| formula | system | theory | remark | result |
|---|---|---|---|---|
| bare GaN(101̄0) surface | surface Ga atom (bonded to 3 N, and to O of the adsorbate; level with the adsorbate-free surface's top heavy atom) beside intact adsorbed acetylacetone (enol), coverage 1.01 per nm² | HSE06 ΔSCF on r2SCAN+rVV10 geometries | its lab check passed, but had no case like this; its calibration, in a metal, may not carry over; at best metastable, as a reacted form is lower | binding energy Eb of the gallium 2p3/2 level with respect to the vacuum level of the surface without adsorbates (calibrated to one measured line) 1121.84 eV |
| clean β-Ga₂O₃(010) slab | surface Ga atom (bonded to H and 3 O; 0.2 Å below the adsorbate-free surface's top heavy atom) beside reacted B2H6 (split into B2H5 (on O) and H (on Ga)), coverage 0.73 per nm² | r2SCAN ΔSCF on r2SCAN+rVV10 geometries | its lab check passed, but had no case like this; the surface is metastable, as it has a lower form; its calibration, in a metal, may not carry over; other products may be lower | binding energy Eb of the gallium 2p3/2 level with respect to the vacuum level of the surface without adsorbates (calibrated to one measured line) 1122.71 eV |
| amorphous InGaZnO4 with 6.9 OH per nm² | Ga atom (in C2H6GaO; bonded to O and C, and to 2 O of the surface) of the adsorbed product of the step O-GaEt2* + H2O → O-GaEt(OH)* + C2H6 (earlier: GaEt3 binds at O-H and loses Et as C2H6), coverage 0.86 per nm² | r2SCAN ΔSCF on r2SCAN+rVV10 geometries | its lab check passed, but had no case like this; one small patch, and a learned potential made the glass; the surface is metastable, as it has a lower form; its calibration, in a metal, may not carry over; the product may have lower forms | binding energy Eb of the gallium 2p3/2 level with respect to the vacuum level of the surface without adsorbates (calibrated to one measured line) 1122.01 eV |
| bare In0.5Ga0.5As(110) | surface Ga atom (bonded to 3 As, and to N of the adsorbate; 0.6 Å below the adsorbate-free surface's top heavy atom) beside intact adsorbed aniline, coverage 0.69 per nm² | r2SCAN ΔSCF on r2SCAN+rVV10 geometries | its lab check passed, but had no case like this; the alloy is an ordered stand-in; its calibration, in a metal, may not carry over | binding energy Eb of the gallium 2p3/2 level with respect to the vacuum level of the surface without adsorbates (calibrated to one measured line) 1121.87 eV |
| bare GaAs(110) surface | Ga atom (in C4H10Ga; bonded to 2 C, and to 2 As of the surface) of reacted GaEt3 (split into C4H10Ga (on As) and C2H5 (on Ga)), coverage 0.74 per nm² | r2SCAN ΔSCF on r2SCAN+rVV10 geometries | its lab check passed, but had no case like this; its calibration, in a metal, may not carry over; other products may be lower | binding energy Eb of the gallium 2p3/2 level with respect to the vacuum level of the surface without adsorbates (calibrated to one measured line) 1121.80 eV |
| bare TiN(100) surface | Ga atom (bonded to Cl, and to Ti of the surface) of intact adsorbed GaCl3, coverage 0.86 per nm² | r2SCAN ΔSCF on r2SCAN+rVV10 geometries | its lab check passed, but had no case like this; partly dissociated, with a bond stretched by over 18%; its calibration, in a metal, may not carry over; at best metastable, as a reacted form is lower | Ga 2p3/2 core-level binding energy relative to EF (calibrated against one experimental peak) 1117.35 eV |